Computed values

| Formula | Symmetry | Case | Method | Remark | Result |
|---|---|---|---|---|---|
| wurtzite aluminium nitride | - | Hf substituting for Al next to Hf substituting for Al, charge 0, spin 1, about Cs symmetry, nucleus: Al with 4 N at 1.88 to 1.91 Å, 3.04 Å from the atom with the most spin | r2SCAN on HSE06 geometries | the ground state is unsure | e²qQ/h of ²⁷Al 2.95 MHz; site spin magnetisation (Voronoi-cell integration) 0.082 electrons |
| α-Al2O3 | R-3c | Si on Al's site next to Si on Al's site, charge -1, spin 1/2, about C3 symmetry, nucleus: Al with 6 O at 1.84 to 2.01 Å, 4.37 Å from the atom with the most spin, mean of 3 alike | HSE | this charge is never the stable one | e²qQ/h of ²⁷Al 3.12 MHz; asymmetry parameter of the electric-field-gradient (EFG) tensor 0.25; site spin magnetisation (Voronoi-cell integration) 0.003 electrons; net s-electron spin within the atom's projector augmented-wave sphere 0.001 electrons; p-orbital spin population in the atom's PAW sphere 0.001 electrons |